Hf₆TaIn₅ (Cmmm)
functional: r²SCAN
average QTAIM atomic volume of Hf: 18.2 Å3
average QTAIM atomic volume of Ta: 22.9 Å3
average QTAIM atomic volume of In: 24.4 Å3

NbIrAuZn (P4mm)
functional: r²SCAN
bulk resistivity times mean free path along the axis where the product is largest: 19.0 ×10⁻¹⁶ Ω m²

C₁₈H₁₆ (P2₁/c)
functional: r2SCAN+rVV10
electron density-of-states effective mass: 2.9 m₀
effective conduction band density of states (300 K): 1.2e+20 cm⁻³
energy separation to the next conduction band: 0.00 eV
mh: 5.0 m₀
mh* (DOS): 10 m₀
effective density of states in the valence band at 300 K: 8.5e+20 cm⁻³

MgIn12Sn3 (P4/mmm), 119Sn Mössbauer spectrum
functional: r²SCAN
average isomer shift relative to CaSnO₃ or SnO₂: 2.85 mm/s